Relaxed structures from a DFT study of the aqueous cleavage of the Si-N bond of Si(NHSiH3)F2-NHSiH3 (a cluster model of silicon nitride) by F⁻; 3 further explicit waters

They can include metastable forms and fragments. Learned potentials proposed many of the starting structures.

An intermediate (3 F, 14 H, 2 N, 3 O and 3 Si atoms, charge -1, singlet), relaxed in B3LYP-D4 in a continuum of water:
25
pbc="F F F"
F 1.632 -0.2 2.418
Si 0.451 -0.154 1.163
F 0.044 -1.796 1.538
N 1.007 1.784 0.978
Si 0.439 2.61 -0.508
N -0.777 0.057 -0.133
Si -2.467 0.184 0.107
F -0.701 0.403 2.318
O -0.699 -3.448 -0.534
O 1.671 -0.592 -0.016
O 1.199 -2.13 -2.148
H 0.667 2.279 1.81
H 1.197 3.892 -0.563
H -0.991 2.947 -0.396
H 0.79 1.835 -1.71
H 0.835 -1.545 -2.829
H -2.876 1.469 0.735
H -3.132 0.119 -1.227
H -3.078 -0.896 0.937
H 1.392 -1.532 -1.372
H -0.515 -2.883 0.245
H 2.508 -0.839 0.399
H 2.029 1.828 1.047
H -0.108 -3.063 -1.218
H -0.519 -0.327 -1.039

An intermediate (3 F, 14 H, 2 N, 3 O and 3 Si atoms, charge -1, singlet), relaxed in B3LYP-D4 in a continuum of water:
25
pbc="F F F"
F -1.979 -1.205 0.95
Si -0.856 -0.555 -0.14
F 0.384 0.17 -1.138
N 0.276 -0.218 1.299
Si 2.041 -0.588 1.132
N -0.694 -2.023 -1.014
Si 0.238 -2.328 -2.439
F 0.234 2.312 1.914
O -2.396 2.408 1.723
O -1.919 0.682 -0.51
O 0.875 2.955 -0.564
H -0.101 -0.697 2.125
H 2.189 -1.854 0.393
H 2.69 0.541 0.446
H 2.552 -0.726 2.513
H 0.804 2.072 -0.966
H -0.057 -3.724 -2.854
H -0.117 -1.429 -3.567
H 1.702 -2.213 -2.22
H -1.417 2.451 1.872
H -2.454 1.817 0.947
H -1.577 1.325 -1.148
H 0.218 0.833 1.555
H 0.643 2.785 0.386
H -1.279 -2.794 -0.695
